Simulation summary

Crystal	Space group	Case	Method	Remark	Result
MgZnSe2	P-4m2	-	PBEsol0	doubtful: it includes the strain energy of another functional's geometry	energy of mixing from ZnSe and MgSe in the F-43m structure 14.33 meV/atom
Sn$_{3}$Si$_{4}$	R-3m, rhombohedral	-	PET-MAD-S 1.6 (machine-learned potential)	without LO-TO splitting	top optical phonon 460 cm-1
MgPd$_{2}$Ga	P4/mmm, tetragonal	-	r²SCAN	-	volume 15.1 Å³/atom
Ge$_{3}$SeTe$_{2}$	Immm, orthorhombic	-	PET-OMAD-S (machine-learned potential)	-	lowest optical phonon at the zone centre (negative if imaginary) -99.13 cm⁻¹
TiNi$_{2}$In	Fm-3m, cubic	-	PET-OMat-S (machine-learned potential)	-	volume 14.3 Å³/atom
Ti$_{4}$AuInC$_{2}$	P-6m2, hexagonal	-	LDA (VWN)	doubtful: the average over energy may be far from the value at the Fermi level itself, and can even change the other way	density of states within about 0.2 eV of the Fermi level 0.707 states/eV per atom
BaPdZnGa	Cm, monoclinic	-	r²SCAN	-	lattice constant a 7.656 Å; lattice constant b 4.419 Å; lattice constant c 6.356 Å; density 6.390 g/cm³; mean distance to the nearest neighbour 2.755 Å; mean distance from Ga to its 6 nearest neighbours 2.601 Å
KNa$_{2}$POS$_{3}$	Cm, monoclinic	at 1.5 GPa	PBEsol	doubtful: it relaxed to a cell whose proportions differ from the given one's by over 8%	lowest optical phonon at the zone centre (negative if imaginary) 68.45 cm⁻¹; mean electronic relative permittivity 3.789; long-wavelength refractive index (mean over directions) 1.946
Ti$_{2}$WPd	P4/mmm, tetragonal	-	HSE06	-	density of states within about 0.2 eV of the Fermi level 0.551 states/eV per atom; mean Fermi velocity 4.650 10⁵ m/s; shear modulus (Hill average) 59.30 GPa; Young's modulus (Hill average) 160.8 GPa; elastic constant C11 271.6 GPa; elastic constant C12 176.5 GPa
beta-SrCN$_{2}$	R-3m, rhombohedral	-	M05-2X	-	theoretical smallest direct gap 7.671 eV
CsLiMgS$_{2}$	I-4m2, tetragonal	-	r²SCAN	-	hole mass (harmonic mean over directions) 1.609 m_e
RbCuTe	P6$_{3}$/mmc, hexagonal	-	r²SCAN	-	theoretical smallest direct gap 0.947 eV
PtPd$_{3}$	I4/mmm, tetragonal	-	EAM (force field)	-	energy relative to the Pm-3m structure -2.00 meV/atom
NiPtSb$_{2}$	P-3m1, trigonal	-	PBEsol	-	energy of formation -0.37 eV/atom
ZrSi4C5	I-4	on the lattice of TiSi4C5	PET-OMAD-S (machine-learned potential)	-	lowest optical phonon at the zone centre (negative if imaginary) 219.5 cm⁻¹
MgSnS$_{3}$	R-3, rhombohedral	-	HSE06+D3(BJ)	-	theoretical band gap 2.54 eV